Computed values

formula  case  method  remark  ¹⁷O NMR quadrupolar coupling parameter C_Q [MHz]
a-InGaZnO4 cooled at a rate of 3 × 10¹² K/s  O atom (bonded to 1 Ga and 3 Zn; 3.20 Å from the defect) at an O vacancy holding two H (charge +2; as one H on metal and a hydroxyl; the missing O was bonded to 2 In, 1 Ga and 1 Zn; nearest metals Ga at 1.9 Å, Zn at 2.1 Å, In at 2.3 Å, In at 2.5 Å and Zn at 3.3 Å)  HSE06 on r2SCAN geometries  such values missed their lab check; a learned potential made the glass  2.91